Simulation summary

[HSEsol] LaAgSeSO8 (space group P3m1, no. 156), (0001) biaxial strain, ε = -2.4%: computed band gap = 4.8 eV
[r2SCAN meta-GGA] Sc5Co4In (space group P4/mmm, no. 123): bulk modulus = 92 GPa
[PET-MAD-S 1.6 (machine-learned potential)] Rb2MgCdF6 (space group Fm-3m): bulk modulus = 68 GPa
[HSE06 hybrid DFT] NaClF6 (space group R-3m, no. 166): computed band gap = 4.4 eV